First-principles data

Task: estimate the transition-state theory on r2SCAN+rVV10 result for bis(ethylcyclopentadienyl)ruthenium adsorbed on a full inhibitor layer of butanoic acid (bound by nPrCOOH → C4H7O2* + ½ H2; 5.6 per nm²), less one molecule per cell, on bare TiN(100) (1.78 nm² cell, gas at 10 Pa) (remark: not checked against measurements; with estimated vibrations).
Answer: log10(equilibrium coverage) of the molecularly adsorbed species at 250 °C, as a fraction of sites and with reactions neglected -7.9

Task: estimate the transition-state theory on HSE06-D3(BJ)//r2SCAN+rVV10 result for the reaction O-H* + HfCpCl3 → O-HfCl3* + CpH (HfCpCl3 = trichloro(cyclopentadienyl)hafnium) at a full inhibitor layer of acetic acid (bound by AcOH + OH* → C2H3O2* + H2O; 6.7 per nm²), less one molecule per cell, on amorphous HfO2 with 6.7 OH per nm² (1.19 nm² cell, gas at 10 Pa) (remark: not checked against measurements; a lower path may exist; a surface atom is drawn up, over an unknown barrier; an unconfirmed saddle; one patch of a glass that a learned potential made; the top may be a constrained point on the way into the layer; with estimated vibrations).
Answer: log10 of the site-normalized net reaction rate in s⁻¹ at 150 °C, with competing channels neglected -10.4, log10 of the site-normalized net reaction rate in s⁻¹ at 250 °C, with competing channels neglected -7.9 and log10 of the site-normalized net reaction rate in s⁻¹ at 350 °C, with competing channels neglected -6.9

Task: estimate the rev-vdW-DF2//r2SCAN+rVV10 result for the reaction F* + MoOCl4 → Cl* + MoOFCl3 on non-crystalline SiO₂ with an areal fluorine density of 4.1 atoms nm⁻² (slab cell with a surface area of 1.45 nm²) (remark: r2SCAN+rVV10 missed its lab check on barriers; a higher saddle may lie on the way; one patch of a glass that a learned potential made; the slab has a lower form).
Answer: activation barrier relative to the adsorbed state 1.21 eV and transition-state level, with the zero of energy at the separated reactants 0.66 eV